Calculated properties

Compound; Symmetry; Theory; Result
rhombohedral Ni9 Sr1 Y2; No. 166; DFT-r2SCAN; "principal component of the electric field gradient at the strontium site 6.90 ×10²¹ V/m²; ηQ(Sr) 0.00; Sr NQCC (absolute value) 50.9 MHz; maximum strontium nuclear quadrupole resonance (NQR) frequency 8.48 MHz; principal component of the electric field gradient at the yttrium site 1.86 ×10²¹ V/m²; ηQ(Y) 0.00"
BaMg2ZnSi; I4mm; DFT-r2SCAN; "principal component of the electric field gradient at the silicon site 1.66 ×10²¹ V/m²; ηQ(Si) 0.00"
RbTl2Zn2F7; I4/mmm; DFT-r2SCAN; "principal component of the electric field gradient at the rubidium site 0.108 ×10²¹ V/m²; ηQ(Rb) 0.00; Rb NQCC (absolute value) 0.347 MHz; maximum rubidium nuclear quadrupole resonance (NQR) frequency 0.174 MHz; principal component of the electric field gradient at the thallium site 0.96 ×10²¹ V/m²; ηQ(Tl) 0.00"
orthorhombic Mg1 Rh1 Zr1; No. 62; DFT-r2SCAN; "principal component of the electric field gradient at the magnesium site -0.68 ×10²¹ V/m²; ηQ(Mg) 0.61; Mg NQCC (absolute value) 3.25 MHz; maximum magnesium nuclear quadrupole resonance (NQR) frequency 0.918 MHz; principal component of the electric field gradient at the zirconium site 1.77 ×10²¹ V/m²; ηQ(Zr) 0.33"